DFT results

r2SCAN+rVV10 run on Ag2MnSiSe4 (space group #121) finished: largest spin moment within a sphere = 4.30 μB
r2SCAN run on NbCoAl (space group #38) finished: largest spin moment within a sphere = 1.32 μB
r2SCAN run on Ti2Au6Zn (space group #12) finished: plasma frequency = 3.18 eV, rms Fermi velocity = 3.96 ×10⁵ m/s, resistivity times mean free path = 22.2 ×10⁻¹⁶ Ω m², lowest plasma frequency = 2.75 eV, highest plasma frequency = 3.87 eV, resistivity times mean free path along best axis = 16.6 ×10⁻¹⁶ Ω m²
HSE06 run on Np(PO4)F2 (space group Pmmn) finished: calculated band gap = 2.89 eV